Computed values

compound & case & theory & remark & log10 k$_{fwd}$ (k$_{fwd}$ in s⁻¹, adsorbed reactant) at 250 °C \\
\hline
β-Si$_{3}$N$_{4}$(0001) with mixed OH/NH termination (6.0 and 6.0 groups per nm², respectively) & reaction N-H* + HfI4 → N-HfI3* + HI, A = 1.50 nm², P = 10 Pa & transition-state theory on rev-vdW-DF2//r²SCAN+rVV10 & this method missed its lab check on sticking probabilities; includes a surface proton's move; other bonds change too; the saddle may be that of another motion; the slab has a lower form; with estimated vibrations & -6.4 \\
methylated amorphous SiO2 (a model of SiOCH), with 2.8 Si-CH3 and 1.4 OH per nm² & reaction [C2H3O2]* + Ru(EtCp)(NC4H4) → EtCp* + [C2H3O2]Ru(NC4H4) (Ru(EtCp)(NC4H4) = (ethylcyclopentadienyl)(pyrrolyl)ruthenium) at a full inhibitor layer of acetic acid (bound by AcOH + OH* → C2H3O2* + H2O; 0.7 per nm²), 1.45 nm² cell, gas at 10 Pa & transition-state theory on ωB97M-V//r²SCAN+rVV10 & not checked against measurements; a higher saddle may lie on the way; from a constrained structure, not a true saddle; one patch of a glass that a learned potential made; the constraint may raise the top; the slab may have a lower form; with estimated vibrations & -26.0 \\
a-MoO$_{3}$ with 4.1 OH/nm² (Mo native oxide model) & reaction O-H* + Ru(tmm)(CO)3 → O-Ru(CO)3(tmm·H)* (Ru(tmm)(CO)3 = tricarbonyl(trimethylenemethane)ruthenium) at a full inhibitor layer of 3-hexyne (bound by hexyne + H* → C6H11*; 2.7 per nm²), A = 1.46 nm², P = 10 Pa & transition-state theory on HSE06-D3(BJ)//r²SCAN+rVV10 & not checked against measurements; a structure isn't fully relaxed; from a constrained structure, not a true saddle; one patch of a glass that a learned potential made; with estimated vibrations & -4.6 \\
amorphous HfO2 with 6.7 OH per nm² & reaction C4H12NSi* + H2O → C4H13NOSi + H* at a full inhibitor layer of bis(dimethylamino)dimethylsilane (bound by SiMe2(NMe2)2 + H* → SiC4H12N* + C2H7N; 1.7 per nm²), 1.19 nm² cell, gas at 10 Pa & transition-state theory on ωB97M-V//r²SCAN+rVV10 & r2SCAN+rVV10 missed its lab check on layers' densities and losses; one patch of a glass that a learned potential made; the saddle covers only part of the step; with estimated vibrations & -1.4 \\
bare Ru(0001) & reaction Ru(chd)(CO)3 → C9H7O3Ru* + H* (by C-H scission; Ru(chd)(CO)3 = tricarbonyl(1,3-cyclohexadiene)ruthenium) at a full inhibitor layer of butylphosphonic acid (bound by BuPO3H2 → PC4H10O3* + ½ H2; 5.7 per nm²), 1.57 nm² cell, gas at 10 Pa & transition-state theory on optB88-vdW//r²SCAN+rVV10 & not checked against measurements; a surface atom is drawn up, over an unknown barrier; from a constrained structure, not a true saddle; the reference layer relaxed to a lower form; with estimated vibrations & -51.9 \\
amorphous Al2O3 with 7.2 OH per nm² & reaction O-[C3H9Si]* + AlMe2(OiPr) → O-AlMe(OiPr)* + [C3H9Si]Me (AlMe2(OiPr) = isopropoxodimethylaluminium) at a full inhibitor layer of (dimethylamino)trimethylsilane (bound by SiMe3(NMe2) + H* → SiC3H9* + C2H7N; 2.7 per nm²), 1.11 nm² cell, gas at 10 Pa & transition-state theory on HSE06-D3(BJ)//r²SCAN+rVV10 & not checked against measurements; one patch of a glass that a learned potential made; the slab has a lower form; with estimated vibrations & -1.5 \\
pristine W(110) & reaction MoO2(acac)2 → C10H13MoO6* + H* (by C-H scission; MoO2(acac)2 = bis(acetylacetonato)dioxomolybdenum), A = 1.48 nm², P = 10 Pa & transition-state theory on optB88-vdW//r²SCAN+rVV10 & r2SCAN+rVV10 missed its lab check on sticking probabilities; other bonds change too; the adsorbed molecule has a nearly broken bond & 12.7 \\
pristine Cu(111) & reaction Hf(NMe2)4 → C8H23HfN4* + H* (by C-H scission; Hf(NMe2)4 = tetrakis(dimethylamido)hafnium) at a full inhibitor layer of butanethiol (bound by BuSH → C4H9S* + ½ H2; 6.1 per nm²), A = 1.48 nm², P = 10 Pa & transition-state theory on optB88-vdW//r²SCAN+rVV10 & not checked against measurements; a surface atom is drawn up, over an unknown barrier; from a constrained structure, not a true saddle; with estimated vibrations & -25.4 \\